Simulation summary

[r2SCAN] Zr2FeIr2CoAl2 (P-4m2): magnetic moment per atom = 0.12 μB/atom
[PBEsol] anti-rutile Ti2N, uniaxial [001] strain of -1.5%: electronic density of states near the Fermi level (within about 0.2 eV) = 0.470 states/eV per atom, strain energy Es = 3.609 meV atom⁻¹, stress along the uniaxial loading direction (positive for tension) = -6.494 GPa
[HSE06] GdCoPb5 (P4/mmm), using the GdCoIn5 cell parameters: magnetic moment per atom = 1.17 μB/atom
[r2SCAN] TaNbPt3 (P4mm): enthalpy of formation = -0.72 eV atom⁻¹
[SCAN+rVV10] NaSrSb (P6_3/mmc): enthalpy of formation = -0.87 eV atom⁻¹
[optPBE-vdW] CeNi2In (Fm-3m): min. optical phonon freq. at Γ (imag. as negative) = -35.03 cm⁻¹
[rev-vdW-DF2] GeSnTe4 (Cmc21): enthalpy of formation = -0.06 eV atom⁻¹
[PBEsol] Ti2Co5NiAl4 (I4/mmm), uniaxial [001] strain of +1.5%: electronic density of states near the Fermi level (within about 0.4 eV) = 0.700 states/eV per atom, strain energy Es = 1.459 meV atom⁻¹, stress along the uniaxial loading direction (positive for tension) = 1.825 GPa